Simulation summary

| Compound | Symmetry | Case | Functional | Remark | Result |
|---|---|---|---|---|---|
| hydroxylated α-Al2O3(0001), with 15.3 bridging OH per nm² | - | band of the Ru-C stretch of CH bonded to two C and Ru (mixed with the skeletal bend at CH bonded to two C and Ru; the higher in wavenumber of 2 such; one mode per cell) at the reacting site after the step Ru(chd)(CO)3 → Ru(chd)(CO)2* + CO (chd = 1,3-cyclohexadiene), 1.4 nm² cell | r2SCAN+rVV10 | not checked against measurements; the product may have lower forms; less sure, as it couples to atoms that were held | IR intensity per cell with the field normal to the surface 0.0 km/mol |
| reaction Si(OH)3-Si(SiH3)3 + OH⁻ (Si-Si cleavage, aqueous, Si cluster model) | - | 3 extra explicit H2O, [etchant] = 1 M, associative pathway | ωB97M-V/SMD//B3LYP-D4 | this method missed its lab check | largest free energy barrier at 25 °C measured from the reactants or any preceding minimum 54.2 kJ/mol; log10 of the reaction rate per bond in 1/s from the Eyring equation at 25 °C with 1 M etchant 3.3; dilute-limit log k at 25 °C (k = second-order Eyring rate constant per bond in M⁻¹ s⁻¹) 6.5 |
| AlIn3As4 | P-43m | Bi-for-Al substitution, ordered phase of the alloy | HSE06 | - | ZPL position for hole capture by a center of charge 0 0.70 eV; relaxation energy E_rel (hole capture, initial charge 0) 0.12 eV; average phonon energy for hole capture in charge state 0 22 meV; HR factor S, lower limit (h⁺ capture, charge state 0) 5.3; crossing-point barrier for nonradiative multiphonon hole capture by the center in charge state 0 0.69 eV; peak emission energy Eem for hole capture at charge 0 (if radiative) 0.58 eV |
| wurtzite BeO doped with 16.7% Mg on the cation sites | - | zero stress, one Be40Mg8O48 SQS supercell, coherent switching path through the planar layered-hexagonal structure | r2SCAN | the same calculation in r2SCAN+rVV10 missed its lab check; real films switch at far lower fields | intrinsic coercive field from the maximum slope of the switching path, forward 42.2 MV/cm; Ec (intrinsic, max. path slope, backward) 42.9 MV/cm |
| amorphous InGaZnO_x (In/Ga/Zn molar ratio 1/3/6) | - | O atom (neighbours Zn at 1.93 Å (which has 4 O), Zn at 1.96 Å (4 O), Zn at 1.99 Å (4 O), Zn at 2.04 Å (4 O)), melt-quench model no. 6, without defects | r2SCAN | not checked against measurements; a learned potential made the glass | initial-state contribution to the O 1s binding energy shift from the average over O atoms in the defect-free film 0.19 eV |
| BN | F-43m | Sb on B's site, charge +2 | r2SCAN + T-matrix | not checked against measurements; the defect's scattering is probably a little low; a charged defect's resonance can depend on the cell's size | lowest-lying phonon scattering resonance frequency, phase-shift derived, sharp or broad 5.6 THz |
| N substituting for O near the a-Al2O3/a-InGaZn4O7 interface | - | 2.2 Å from interface 1 in a-InGaZn4O7, coordinated by 4 Zn | HSE06 | one site in one model; includes a wider rearrangement of the stack; this method missed its lab check | vertical charge transition level above the VBM of amorphous InGaZn4O7 (charge +5 → +4) 2.58 eV; lattice relaxation energy following the vertical +5 → +4 transition 1.43 eV; vertical charge transition level above the VBM of amorphous InGaZn4O7 (charge +4 → +5) -0.30 eV; lattice relaxation energy following the vertical +4 → +5 transition 1.46 eV; configuration-coordinate difference ΔQ between the +5 and +4 charge states 4.5 amu^½ Å |
| amorphous InGaZnO_x (In/Ga/Zn molar ratio 2/1/2) | - | In atom (bonded to 6 O; 3.83 Å from the defect) at two interstitial H from a split H2 (charge 0; as one H on metal and a hydroxyl; the metals nearest to either H are In at 1.9 Å, Zn at 2.4 Å, Zn at 2.4 Å, Zn at 2.5 Å and Zn at 2.5 Å) | LAK on r2SCAN geometries | such values missed their lab check, which had only other elements; a learned potential made the glass; the sign means little, as η is near 1 | C_Q(¹¹⁵In) -97 MHz |
| loss of one Cl atom from adsorbed SiCl3CH2CHCH2 to the Co/Si-terminated CoSi2(110) surface, leaving SiCl2CH2CHCH2* and Cl* | - | - | harmonic transition-state theory on optB88-vdW//rev-vdW-DF2 | the same calculation in rev-vdW-DF2 missed its lab check on barriers | base-10 logarithm of the forward reaction rate constant in s⁻¹ at 200 °C 6.2; base-10 logarithm of the forward reaction rate constant in s⁻¹ at 300 °C 7.2; base-10 logarithm of the forward reaction rate constant in s⁻¹ at 400 °C 8.0; log10(k_rev/s⁻¹) at 300 °C, per site at unit coverages -0.6; log10 of the probability of reaction per surface impingement from the gas at 300 °C -0.1 |
| (V_O + F) complex near the SiO2/4H-SiC interface, polar faces | - | depth 5.0 Å in a-SiO2 from interface 1, on Si-face 4H-SiC (0001) | HISS | one site in one model; not checked against measurements | F binding energy at fixed charge state q = +1 (free-atom reference, positive = bound) 7.75 eV; F binding energy at fixed charge state q = 0 (free-atom reference, positive = bound) 4.81 eV; binding energy relative to an isolated F atom (positive if bound) with the Fermi level at the 4H-SiC valence band maximum 6.72 eV; energy cost of removing the bound F as a free atom with EF at mid-gap of 4H-SiC 5.66 eV; energy cost of removing the bound F as a free atom with EF at the conduction band edge of 4H-SiC 4.81 eV |
| co-substituted layered hexagonal AlN (no buckling allowed) with Si at a cation fraction of 4.17% and C at an anion fraction of 4.17% | - | fully relaxed, single Al46Si2C2N46 SQS | r2SCAN+rVV10 | - | effective coordination number of Al 4.7; d_mean(Al), bond length 1.947 Å; effective coordination number of Si 4.1; d_mean(Si), bond length 1.841 Å; effective coordination number of N 4.6; d_mean(N), bond length 1.942 Å |
| ZrO2 in the polar orthorhombic Pca2_1 structure with N substituted on 3.12% and Cl on 3.12% of the anion sites | - | Zr32O60N2Cl2 supercell, zero stress | LDA | not checked against measurements | theoretical band-gap energy (counting any defect levels) 3.42 eV |
| amorphous Ga-Zn oxide (Ga:Zn = 1:5) | - | Ga atom (bonded to 4 O; 3.77 Å from the defect) at an O vacancy holding two H (charge 0; as two H on metals; the missing O was bonded to 1 Ga and 3 Zn; nearest metals Ga at 1.6 Å, Zn at 2.1 Å, Zn at 2.2 Å, Zn at 3.0 Å and Zn at 3.5 Å) | HSE06 on r2SCAN geometries | such values missed their lab check; a learned potential made the glass; includes a lasting rearrangement of the glass | NQCC C_Q for Ga-71 16.9 MHz |
| oxygen vacancy in amorphous In–Si–O (In:Si = 5:1) | - | mean value over the sites | HSE06 | a learned potential made the glass; not checked against measurements; the RPA puts such levels lower in energy; leaves out sites that trap nothing, so probably too deep for the whole film; some of its traps are shallow in r2SCAN, and may ionise in a larger cell | transition level ε(0/2+) measured down from the CBM -0.56 eV; energy of the conduction band minimum relative to the (+2/0) transition level, after any downhill hop at each charge -0.75 eV; +2/0 transition level below the conduction band, with both charges kept at one site -0.41 eV |
| hexagonal La2O3 | No. 164 | Pd_i | HSE06 | a lower state may be missing; less sure for a partly filled d or f shell; r2SCAN misplaces the host's 4f levels; the host's gap may be too narrow; this method missed its lab check | transition level ε(2-/0) measured from the VBM 4.14 eV; transition level ε(2-/0) measured down from the CBM 1.10 eV |
| amorphous In2O3 | - | O atom (bonded to 3 In; 2.95 Å from the defect) at two interstitial H from a split H2 (charge 0; as one H on metal and a hydroxyl; the metals nearest to either H are In at 1.7 Å, In at 2.7 Å, In at 2.8 Å, In at 2.9 Å and In at 3.2 Å) | r2SCAN | such values missed their lab check; a learned potential made the glass; includes a lasting rearrangement of the glass | ¹⁷O quadrupole coupling constant (C_Q) 4.51 MHz; asymmetry parameter η of the electric field gradient tensor 0.86 |
| Ti5Si3 | P63/mcm | F migration by the interstitial mechanism, in the fastest direction, along [001], under 1 bar each of HF and H2, as if the solution stayed dilute and no compound formed | PBEsol + harmonic transition-state theory on rescaled r2SCAN geometries and vibrations | not checked against measurements; beyond the dilute limit, so only a formal value | common logarithm of the permeability coefficient in atoms per metre per second at 100 °C 8.7; common logarithm of the permeability coefficient in atoms per metre per second at 400 °C 12.4; common logarithm of the permeability coefficient in atoms per metre per second at 800 °C 14.2 |
| aqueous cleavage of the Si-Sb bond of SiH2(OH)-SbH2 (a cluster model of antimony-doped silicon) by acid hydrolysis with H3O⁺ | - | 3 extra explicit H2O, [etchant] = 1 M, associative pathway | ωB97M-V/SMD//B3LYP-D4 | this method missed its lab check; probably too high, as the hydronium must stay beside the bond | largest free energy barrier at 25 °C measured from the reactants or any preceding minimum 110.7 kJ/mol; log10 of the reaction rate per bond in 1/s from the Eyring equation at 25 °C with 1 M etchant -6.6; dilute-limit log k at 25 °C (k = second-order Eyring rate constant per bond in M⁻¹ s⁻¹) -6.6 |
| adsorbate-free Ni(111) surface | - | ordered monolayer of the carboxylic acid C13H10O2 (R-COOH → RCOO* + ½ H2, R = biphenyl-4-yl), 4.81 molecules/nm², 2 per cell | r2SCAN+rVV10 on rev-vdW-DF2 geometries | this kind of calculation missed its lab check; such changes were mostly too negative | coating-induced work function change -1.69 eV |
| cubic diamond (C) | - | Mo_C, charge 0, spin 1, about Td symmetry, nucleus: C with 4 C at 1.52 to 1.54 Å, 5.07 Å from the atom with the most spin, mean of 12 alike | DD-PBE0 on HSE06 geometries | - | isotropic ¹³C hyperfine coupling constant 0.86 MHz; ¹³C anisotropic hyperfine parameter b (A∥ = a + 2b) 0.14 MHz; spin density integrated over the atom's Voronoi cell 0.001 electrons |
| thermal ALD of rhodium on (211)-oriented rhodium by sequential exposure to (C5H5)Rh(cod) and O3 | - | doses: 10 Pa for 2 s then 100 Pa for 10 s, with 5 s purges, cod: 1,5-cyclooctadiene | a mean-field microkinetic model on optB88-vdW//rev-vdW-DF2 (worse than guessing on published processes) | this model missed its lab check; depends on steps whose barriers are unknown; every site acts as a step edge in the model; the precursor already loosens a ligand as it lands; the model has no sink for the precursor's carbon, so any that stays limits growth; no sign that the precursor is stable; crowding rests on a rough rule; saturation is unsure, as dense layers rebuild the surface | highest temperature of the ALD window, scanned from 50 to 400 °C 400 °C |
| the reaction cyclo[CH2CH2CHCHCH2CHCHCH]* + O* → cyclo[CCHCH2CH2CHCHCH2CH]* + OH* on Pt(111) | - | - | r2SCAN+rVV10//rev-vdW-DF2 | not checked against measurements | reaction energy for separately adsorbed reactants and products 0.09 eV |
| Pca2₁ ZrO2:C (1.56% anion-site substitution, 1.56% of O sites vacant for charge compensation) | - | crossing pathway (O through the cation planes, via Pbcm), uniform ferroelectric switching in a Zr32CO62 supercell at zero stress | r2SCAN+rVV10 | - | volume per cation site at the transition state 33.33 Å^3; theoretical band-gap energy (at the transition state) 1.98 eV |
| TiN(111)/o-Hf0.5Zr0.5O2/TiN(111) heterostructure with extra O at an areal density of 5.6 nm⁻² | - | O atom (bonded to 2 Hf at 2.03 to 2.16 Å and 1 Zr at 2.05 Å; 2.9 Å from the defect's centre; 4.2 Å into the orthorhombic Hf0.5Zr0.5O2 from the electrode's outer plane that the polarization points away from) at Al on Zr's site (3.1 Å into the orthorhombic Hf0.5Zr0.5O2 from the electrode's outer plane that the polarization points away from) in a stack | LAK ΔSCF on r2SCAN geometries | atoms' shifts narrowly missed their lab check; one small model of the interface; the oxide has a head-to-head domain wall; the shift's zero is unsure by a few tenths of an eV | O 1s XPS shift relative to the mean line of pristine orthorhombic-phase Hf0.5Zr0.5O2, 3 to 5.5 Å from the metal -0.55 eV |
| the gas-phase dissociative ionization e⁻ + VH(OEt)3 → VH(OEt)2⁺ + OEt + 2 e⁻ | - | - | ωB97M-V//ωB97X-D3(BJ) | not checked against measurements; a structure keeps a stray imaginary mode | reaction threshold energy from thermochemistry at 0 K 10.62 eV |
| gas-phase dissociative ionization e⁻ + La(NH2)(NMe2)2 → La(NH2)(NMe2) + NMe2⁺ (rearranged) + 2 e⁻ | - | - | r2SCAN-D4//ωB97X-D3(BJ) | not checked against measurements | reaction threshold energy from thermochemistry at 0 K 9.23 eV |
| 4H-SiC | - | Al_Si–Al_Si center, 4H polytype, charge 0, spin 1, on the quasi-cubic site of Si and the quasi-cubic site of Si, about Cs symmetry, nucleus: C with 3 Si at 1.86 Å and 1 Al at 1.97 Å, 3.26 Å from the atom with the most spin, mean of 2 alike | HSE06 | the ground state is unsure; probably depends on the cell's size | smallest-magnitude principal value of the ¹³C hyperfine tensor 0.57 MHz; A(¹³C) principal value (second largest in magnitude) -2.04 MHz; largest-magnitude principal component of the carbon-13 HFC tensor 8.88 MHz; core-polarization correction to the ¹³C Fermi-contact hyperfine coupling -5.05 MHz |
| amorphous Ga2O3 | - | O atom (bonded to 3 Ga; 2.41 Å from the defect) at interstitial H (charge +1; as a hydroxyl; nearest metals Ga at 2.3 Å, Ga at 2.6 Å, Ga at 2.7 Å, Ga at 2.7 Å and Ga at 2.9 Å) | LAK on r2SCAN geometries | such values missed their lab check; a learned potential made the glass | ¹⁷O quadrupole coupling constant (C_Q) 4.14 MHz |
| the aqueous cleavage of the Ge-H bond of GeH2(SiH3)-H (a cluster model of SiGe) by F⁻ | - | 3 further explicit waters, etchant at 1 mol/L, direct path with no adduct | PBE0-D3(BJ)/SMD//B3LYP-D4 | this method missed its lab check | Gibbs energy of the transition state relative to the separated reactants (Ge-F forms, Ge-O forms, Ge-H breaks and H transfer, 25 °C) 161.8 kJ/mol |
| alpha-quartz SiO2 | No. 154 | C_O–Li_i center, spin magnetic moments of 1 and 0 μB in charge states 0 and -1, respectively | HSE06 | such values missed their lab check | Franck–Condon relaxation energy in charge state 0 after a vertical transition from charge state -1 1.20 eV; Huang–Rhys factor for lattice relaxation after the charge-state change -1 → 0, evaluated in charge state 0 23; effective phonon energy at charge 0, 0/-1 configuration coordinate 43 meV; Franck–Condon relaxation energy in charge state -1 after a vertical transition from charge state 0 1.23 eV; Huang–Rhys factor for lattice relaxation after the charge-state change 0 → -1, evaluated in charge state -1 22; effective phonon energy at charge -1, 0/-1 configuration coordinate 47 meV |
| amorphous gallium zinc oxide with an atomic Ga:Zn ratio of 1:2 | - | O atom (bonded to 2 Ga and 2 Zn; 3.93 Å from the defect) at interstitial H (charge -1; as H on metal; nearest metals Zn at 1.7 Å, Zn at 1.7 Å, Zn at 2.6 Å, Ga at 2.7 Å and Zn at 2.7 Å) | r2SCAN | not checked against measurements; a learned potential made the glass; usually not the lowest form at this charge; without the cell's charged background, about 0.2 eV higher per unit of positive charge; with the core hole its sign may differ | initial-state contribution to the O 1s binding energy shift from the average over O atoms in the defect-free film -0.08 eV; initial-state chemical shift of the O 1s XPS binding energy from the same atom's defect-free value 0.01 eV |
| amorphous gallium zinc oxide with an atomic Ga:Zn ratio of 1:1 | - | O atom (bonded to 1 Ga and 3 Zn at 1.88 to 2.34 Å), melt-quench model no. 4, without defects | r2SCAN with semicore states | such values missed their lab check; a learned potential made the glass | ¹⁷O quadrupole coupling constant (C_Q) 2.55 MHz |